Calculated properties

Within HSE06@PBE, Zn3SSeTe (space group Cm) is found to have a theoretical bandgap energy of 1.87 eV.

C15 CaPt2 (space group No. 227) (at a pressure of 1.5 GPa) was studied in DFT (r2SCAN), where its theoretical bandgap energy equals 0.00 eV.

Within DFT-PBEsol, rutile magnesium fluoride (under uniaxial strain of -1.5% in the [100] direction) is found to have an elastic strain energy of 0.660 meV/atom and a tension-positive uniaxial stress of -1.074 GPa.

B2 ScRu (space group Pm-3m) (-1.5% uniaxial strain along [110]) was studied in DFT-PBEsol, where its ρ equals 7.654 g/cm3, its ⟨dNN⟩ equals 2.720 Å, its minimum distance from Ru to its nearest neighbors equals 2.720 Å, its distance from ruthenium to the furthest atom in its first coordination sphere equals 2.760 Å and its average strain perpendicular to the loading direction equals 0.529 %. Measurements on unstrained ScRu (B2, Pm-3m) find a density of 7.4 g/cm³.

Within PET-OMAD-S (machine-learned potential), SrCu2Sb2 (space group No. 129) (under biaxial strain of +0.5% in the (001) plane) is found to have an elastic strain energy of 0.314 meV/atom and a ⟨σ∥⟩ (tension positive) of 0.464 GPa.

PbMgS2 (space group No. 160) was studied in MACE-MPA-0 (machine-learned potential) (remark: without LO-TO splitting), where its top zone-centre optical mode equals 287 cm-1.

Ga3As2Sb (space group No. 119) was studied in DFT-PBEsol, where its volume equals 24.6 A^3/atom.

Within DFT-PBEsol, InGaSe2 (space group I222) (-0.5% uniaxial strain along [010]) is found to have a distance from gallium to the furthest atom in its first coordination sphere of 3.376 Å and an average strain perpendicular to the loading direction of 0.113 %.